Simulation summary

Calculations on the reaction Ga* + F* + HNMe2(g) → Ga(NMe2)* + HF(g) at a top Ga atom (originally bonded to 3 F and 2 O) on F-terminated β-Ga2O3(010) (11.6 F/nm²) (1.37 nm² supercell) with rev-vdW-DF2//r2SCAN+rVV10 (remark: not checked against measurements; the surface is metastable, as it has a lower form) yield a reaction energy of the ligand's uptake of -0.56 eV.
With r2SCAN+rVV10, we obtain for the reaction Hf* + F* + CH4(g) → Hf(CH3)* + HF(g) at the added Hf atom (originally bonded to 6 F) on HfF4(100) with one added HfF4 unit (1.52 nm² cell) (remark: not checked against measurements) a reaction energy of the ligand's uptake of 2.38 eV.
With rev-vdW-DF2//r2SCAN+rVV10, we obtain for the reaction Al* + CH3CN(g) → Al(CH3CN)* at a top Al atom (originally bonded to 3 O and 3 F) on fluorinated (0001)-oriented alpha-phase Al2O3, fluorine areal density 15.3×10¹⁴ cm⁻² (1.37 nm² supercell) (remark: not checked against measurements; a state may be metastable) a reaction energy of the ligand's uptake of 0.87 eV.
With r2SCAN+rVV10, we obtain for the reaction ZrCl* + F* + SiCl4(g) → ZrCl2* + SiFCl3(g) at a top Zr atom (originally bonded to 6 F) on amorphous ZrF4 (a-ZrF4) (1.39 nm² supercell) (remark: not checked against measurements; a state may be metastable; one site of one small amorphous model) a reaction energy of the ligand's uptake of 0.08 eV.
With rev-vdW-DF2//r2SCAN+rVV10, we obtain for the reaction Al(hfac)* + F* + Hhfac(g) → Al(hfac)2* + HF(g) at the added Al atom (originally bonded to 5 F) on AlF3/α-AlF3(01-12) with one AlF3 unit added (1.92 nm² supercell) (remark: not checked against measurements; a state may be metastable; crowded by its periodic images) a reaction energy of the ligand's uptake of -0.57 eV.
With rev-vdW-DF2//r2SCAN+rVV10, we obtain for the reaction ZnCl2* + N2H4(g) → ZnCl2(N2H4)* at a top Zn atom (originally bonded to 3 O) on clean wurtzite ZnO(10-10) surface (1.34 nm² supercell) (remark: not checked against measurements; a state may be metastable) a reaction energy of the ligand's uptake of -1.70 eV.
Calculations on the reaction Hf(CF3COO)2* + CF3COOH(g) → Hf(CF3COO)3* + H* (on O) at a top Hf atom (originally bonded to 5 O) on clean a-HfO2 (1.19 nm² supercell) with ωB97M-V//r2SCAN+rVV10 (remark: not checked against measurements; a state may be metastable; one patch of a glass that a learned potential made) yield a reaction energy of the ligand's uptake of -1.16 eV.
Calculations on the reaction GaCl* + F* + SiCl4(g) → GaCl2* + SiFCl3(g) at a top Ga atom (originally bonded to 5 F) on amorphous GaF3 (1.39 nm² cell) with RPBE//r2SCAN+rVV10 (remark: not checked against measurements; a state may be metastable; one site of one small amorphous model) yield a reaction energy of the ligand's uptake of -0.38 eV.
With RPBE//r2SCAN+rVV10, we obtain for the reaction In(CH3)* + F* + CH4(g) → In(CH3)2* + HF(g) at a top In atom (originally bonded to 6 F) on InF3 (01-12) (1.17 nm² supercell) (remark: not checked against measurements; a state may be metastable) a reaction energy of the ligand's uptake of 2.19 eV.
Calculations on the reaction Hf(CO)* + CO(g) → Hf(CO)2* at a top Hf atom (originally bonded to already come out onto the surface, 6.3 Å from its site, and has 6 F) on fluorinated monoclinic HfO2(-111), with 18.3 F per nm² (in a rebuilt form of the surface, 1.31 nm² cell) with RPBE//r2SCAN+rVV10 (remark: not checked against measurements; a state may be metastable; the surface has many rebuilt forms, and lower ones may exist; the surface is metastable, as it has a lower form) yield a reaction energy of the ligand's uptake of -0.35 eV.
With HSE06-D3(BJ)//r2SCAN+rVV10, we obtain for the reaction Hf(py)* + pyridine(g) → Hf(py)2* (py = pyridine) at a top Hf atom (originally bonded to 6 F) on HfF4 (100) (1.52 nm² supercell) (remark: not checked against measurements; a state may be metastable) a reaction energy of the ligand's uptake of -0.97 eV.
With RPBE//r2SCAN+rVV10, we obtain for the reaction IrCl2* + CO(g) → IrCl2(CO)* at the added Ir atom (originally bonded to 3 Ir) on Ir(111) with an adatom (1.59 nm² cell) (remark: not checked against measurements; a state may be metastable) a reaction energy of the ligand's uptake of -1.89 eV.
With r2SCAN+rVV10, we obtain for the reaction Li* + F* + Ga(NMe2)3(g) → Li(NMe2)* + GaF(NMe2)2(g) at a top Li atom (originally bonded to 5 F) on LiF (100) (1.18 nm² supercell) (remark: not checked against measurements) a reaction energy of the ligand's uptake of 2.25 eV.
With RPBE//r2SCAN+rVV10, we obtain for the reaction Sc* + F* + Al(CH3)3(g) → Sc(CH3)* + AlF(CH3)2(g) at a top Sc atom (originally bonded to 5 F) on fivefold site of ScF3(100) (1.62 nm² supercell) (remark: not checked against measurements; a state may be metastable) a reaction energy of the ligand's uptake of 1.34 eV.
Calculations on the reaction AlCl* + F* + HCl(g) → AlCl2* + HF(g) at a top Al atom (originally bonded to 4 F and 2 O) on amorphous AlOF (in a rebuilt form of the surface, 1.39 nm² cell) with r2SCAN+rVV10 (remark: not checked against measurements; a state may be metastable; one site of one small amorphous model) yield a reaction energy of the ligand's uptake of 0.46 eV.
Calculations on the reaction In(CF3COO)2* + CF3COOH(g) → In(CF3COO)3* + H* (on O) at a top In atom (originally bonded to 5 O) on bare (111) facet of bixbyite-structured In2O3 (1.78 nm² supercell) with ωB97M-V//r2SCAN+rVV10 (remark: not checked against measurements; a state may be metastable) yield a reaction energy of the ligand's uptake of -2.04 eV.
With RPBE//r2SCAN+rVV10, we obtain for the reaction Ni(py)* + pyridine(g) → Ni(py)2* (py = pyridine) at the added Ni atom (originally bonded to 4 Cl) on NiCl2(10-14) surface with one added formula unit of NiCl2 (1.44 nm² supercell) (remark: not checked against measurements) a reaction energy of the ligand's uptake of -0.17 eV.
Calculations on the reaction Mg* + Cl* + HBr(g) → MgBr* + HCl(g) at a top Mg atom (originally bonded to 5 Cl) on MgCl2 (10-14) (1.56 nm² supercell) with r2SCAN+rVV10 (remark: not checked against measurements) yield a reaction energy of the ligand's uptake of -0.02 eV.